First-principles data

Hf2ZrScAl6 (space group C2) | r2SCAN | E_f -0.49 eV/atom
hexagonal Ti5P3 (space group P63/mcm), neutral hydrogen in an interstitial position (H_i), 32-site supercell, μ_P at the P-rich limit | PBEsol | defect formation enthalpy ΔHf -0.61 eV